First-principles data

- Lu2S2Te in Immm: SG4 hole eff. mass (directional harmonic avg.) 0.304 m₀
- Mo3Re2S7Te3 in Cm: r²SCAN+rVV10 a 13.24 Å, lattice constant b 3.222 Å, lattice parameter c 15.09 Å
- InNi₃Se₂Sn in R3̄m, neutral selenium vacancy, 28-atom cell, from the pure elements: r²SCAN+SOC formation energy 2.18 eV
- WInO4 in P21/c: DFT-r2SCAN computed bandgap energy 0.00 eV
- As₂Ca₃Cu₃Sb in P6̄2m: PET-OMAD-S (machine-learned potential) V/N 19.1 Å³ per atom
- TiV₄W in F4̄3m, niobium substituting for tungsten, 1 in 4: MGGAC mean density of states in a window of roughly ±0.4 eV centred on EF 1.478 states/eV per atom
- B₂NbNi in Pnma, aluminum substituting for nickel, 25% Al: DFT-r2SCAN mean density of states in a window of roughly ±0.4 eV centred on EF 0.289 states/eV per atom
- AgF₆KSi in P312, neutral interstitial oxygen, 27-atom cell: TPSSh computed largest Eg near the Fermi energy 2.993 eV, computed E_LUMO − E_HOMO 0.000 eV, total spin moment per cell 2 μB, maximum spin magnetic moment on a single atom 0.946 μB
- In₂O₄Sr in P2₁/m: DFT-PBEsol threshold energy for strong absorption (10 per micrometer) 3.357 eV, reflectivity at 589 nm 13.96 %, refractive index at a wavelength of 589 nm 2.193, 589 nm extinction coefficient 0.001, refractive index at a wavelength of 193 nm 2.250, 193 nm extinction coefficient 0.823
- (0001)-oriented AgAu₆Sn₈ surface in R3̄, 12.5 Å film: DFT-PBEsol work function Φ 4.20 eV
- Hf3S3Se2Te in P3m1, Bi substituting for Te, 1 in 4: vdW-DF-cx (remark: doubtful: it includes the strain energy of another functional's geometry) substitution energy 1.30 eV
- 1T-TiTe2 in P-3m1, Se substituting for Te, 1 in 18: vdW-DF-cx (remark: doubtful: it includes the strain energy of another functional's geometry) substitution energy -0.66 eV
- La₂PdRu in Fm3̄m, neutral palladium-on-lanthanum antisite defect, 32-atom cell: r²SCAN+SOC mean density of states in a window of roughly ±0.4 eV centred on EF 0.622 states/eV per atom
- Ag3CuZn12 in P4/mmm: PET-OMat-S (machine-learned potential) Voigt–Reuss–Hill shear modulus 12.61 GPa, Hill Young's modulus EH 35.93 GPa, C11 86.11 GPa, C12 77.57 GPa, C13 74.54 GPa, C33 90.61 GPa
- FeLiO₃ in R3̄, neutral interstitial hydrogen, 40-atom cell: DFT-HSE06 (remark: doubtful) computed largest Eg near the Fermi energy 1.998 eV
- BaNb₇O₉ in P4/mmm, bismuth substituting for niobium (site 3 of 3), 1 in 14: PET-MAD-S 1.6 (machine-learned potential) substitution energy 4.92 eV
- UMnO4 in Imma: TASK maximum spin magnetic moment on a single atom 4.402 μB, median of the optical transition energies 1.775 eV
- (112̄0)-oriented CuMgP₂Y surface in P3m1, 12.0 Å film: DFT-r2SCAN γ_surf 1.13 J m-2
- Cr₂Mn₃V in P4/mmm: DFT (LDA) mean density of states in a window of roughly ±0.4 eV centred on EF 1.405 states/eV per atom
- L12 Cu₃Pt, tin substituting for platinum, 1 in 8: optB86b-vdW (remark: doubtful: it includes the strain energy of another functional's geometry) substitution energy 0.15 eV
- Pd₅Sn in R32: rMS-RPBEl mean density of states in a window of roughly ±0.4 eV centred on EF 0.764 states/eV per atom
- BaScAuTe3 in Cmcm, (110) surface, 8.3 Å film: DFT (LDA) (remark: doubtful: it includes the strain energy of another functional's geometry) γ_surf 0.56 J m-2
- (010)-oriented Pu surface in Fddd, 9.7 Å film: PET-OMat-S (machine-learned potential) γ_surf 1.59 J m-2
- AlF₆In₂ in C2/m: DFT-PBEsol V/N 13.9 Å³ per atom